Computed values

In1 S2 Y1 (R-3m, No. 166) was studied in SCAN+rVV10, where its average electron effective mass equals 1.09 mₑ.
Within PBEsol, F6 Pb1 Re1 (R-3, No. 148) (remark: doubtful) is found to have a m_h* (harmonic average over directions) of 2.791 mₑ.